First-principles data

r²SCAN with HSE06 band edges predicts that an O self-interstitial in Sr2Hf3O8 (space group C2/m, No. 12) (at the allowed chemical potentials that minimize its formation energy) has a formation energy at the VBM for charge state +2 of 0.30 eV and a formation energy at the VBM for charge state +1 of 0.88 eV.

r²SCAN with HSE06 band edges predicts that an Al-on-Hf substitution in Hf3O3N2 (space group Cmcm, No. 63) (Wyckoff position 4c at (0, 0.19, 0.25), growth conditions giving the defect its lowest formation energy) (remark: further charges may be stable) has a formation energy at the VBM for charge state 0 of 3.56 eV and a formation energy at the VBM for charge state -1 of 4.19 eV.

r²SCAN with HSE06 band edges gives Cr on In's site in In6WO12 (space group R-3) (in the growth that favours it most) a formation energy at the VBM for charge state 0 of 0.81 eV.

r²SCAN with HSE06 band edges predicts that a H-on-O substitution in sinoite (disilicon dinitride oxide) (at the allowed chemical potentials that minimize its formation energy) (remark: further charges may be stable) has a formation energy at the VBM for charge state +1 of -0.83 eV.